Calculated properties

Q: What does r²SCAN give for an O atom (bonded to 1 Ga and 3 Zn; 2.74 Å from the defect) at an O vacancy holding one H (charge +1; as H on metal; the missing O was bonded to 2 In and 2 Zn; nearest metals Zn at 1.9 Å, In at 2.0 Å, In at 2.4 Å, Zn at 2.5 Å and Zn at 3.8 Å) in amorphous InGaZnO4 (remark: such values missed their lab check; a learned potential made the glass; the sign means little, as η is near 1)?
A: The C_Q(¹⁷O) is 3.63 MHz and the asymmetry parameter η of the electric field gradient tensor is 0.96.

Task: estimate the LAK on r2SCAN geometries result for an O atom (bonded to 2 In and 2 Zn; 3.51 Å from the defect) at interstitial H (charge -1; as a hydroxyl; nearest metals Ga at 2.4 Å, Ga at 2.5 Å, In at 2.6 Å, Zn at 3.0 Å and In at 3.1 Å) in non-crystalline In–Ga–Zn oxide with [In]:[Ga]:[Zn] = 5:1:3 (remark: such values missed their lab check; a learned potential made the glass; it may ionize in a larger cell; metals trap two of the electrons, and in HSE06 such forms are almost never as stable as charge +1; includes a lasting rearrangement of the glass).
Answer: C_Q(¹⁷O) 3.60 MHz

Q: What does r²SCAN give for an O atom (bonded to 3 In and 1 Ga at 1.94 to 2.28 Å) in amorphous In-Ga-Zn oxide (In:Ga:Zn = 3:1:2) (defect-free, quenched sample 4) (remark: such values missed their lab check; a learned potential made the glass)?
A: The C_Q(¹⁷O) is -2.88 MHz and the asymmetry parameter η of the electric field gradient tensor is 0.19.

Q: What does r²SCAN give for an O atom (bonded to 2 In and 1 Zn; 3.16 Å from the defect) at interstitial H (charge -1; as H on metal; nearest metals Zn at 1.6 Å, Zn at 1.7 Å, Zn at 2.9 Å, Ga at 3.2 Å and In at 3.5 Å) in non-crystalline In–Ga–Zn oxide with [In]:[Ga]:[Zn] = 1:1:4 (remark: such values missed their lab check; a learned potential made the glass; usually not the lowest form at this charge; includes a lasting rearrangement of the glass)?
A: The C_Q(¹⁷O) is 4.98 MHz and the asymmetry parameter η of the electric field gradient tensor is 0.28.

Task: estimate the LAK on r2SCAN geometries result for an O atom (bonded to 4 In; 3.12 Å from the defect) at an O vacancy (charge 0; the missing O was bonded to 2 In and 1 Ga; nearest metals In at 1.6 Å, In at 1.8 Å, In at 2.7 Å, Ga at 2.8 Å and Ga at 3.4 Å) in amorphous In-Ga-Zn oxide (In:Ga:Zn = 2:1:1) (remark: such values missed their lab check; a learned potential made the glass).
Answer: C_Q(¹⁷O) 1.78 MHz

Q: What does LAK on r2SCAN geometries give for an O atom (bonded to 3 In and 1 Ga; 3.79 Å from the defect) at interstitial H (charge -1; as H on metal; nearest metals Zn at 1.9 Å, In at 1.9 Å, In at 2.1 Å, In at 3.2 Å and In at 3.3 Å) in non-crystalline In–Ga–Zn oxide with [In]:[Ga]:[Zn] = 2:2:1 (remark: such values missed their lab check; a learned potential made the glass; usually not the lowest form at this charge)?
A: The C_Q(¹⁷O) is -2.63 MHz.

Q: What does HSE06 on r2SCAN geometries give for an O atom (bonded to 3 In and 2 Zn; to 2 In and 2 Zn without the defect; 3.73 Å from the defect) at an O vacancy (charge 0; the missing O was bonded to 4 In; nearest metals In at 1.9 Å, In at 2.1 Å, In at 2.2 Å, In at 2.4 Å and Zn at 3.5 Å) in amorphous oxide of In and Zn in the atomic ratio 1:1 (remark: such values missed their lab check; a learned potential made the glass; it may ionize in a larger cell)?
A: The C_Q(¹⁷O) is -2.36 MHz.

Q: What does r²SCAN give for an O atom (bonded to 1 In, 1 Ga and 1 Zn; 2.52 Å from the defect) at an O vacancy holding one H (charge +1; as H on metal; the missing O was bonded to 1 In and 2 Ga; nearest metals Ga at 1.9 Å, In at 2.0 Å, Ga at 2.9 Å, In at 3.1 Å and Zn at 3.3 Å) in non-crystalline In–Ga–Zn oxide with [In]:[Ga]:[Zn] = 1:2:1 (remark: such values missed their lab check; a learned potential made the glass; includes a lasting rearrangement of the glass)?
A: The C_Q(¹⁷O) is 5.84 MHz and the asymmetry parameter η of the electric field gradient tensor is 0.21.